Simulation summary

SiO2(101) (α-cristobalite, 4.9 NH2/nm²), band of the symmetric N-H stretch of weakly hydrogen-bonded NH2 bonded to Si (the higher in wavenumber of 2 such; 3 modes per cell) at the reacting site before the step N-H* + HfCl4 → N-HfCl3* + HCl, 1.6 nm² cell by r²SCAN+rVV10 (remark: such values missed their lab check in r2SCAN+rVV10; one of several forms of this termination) → intensity-weighted band center in the harmonic approximation 3460 cm⁻¹, harmonic frequency ω of the deuterated analog (D for H) 2508 cm⁻¹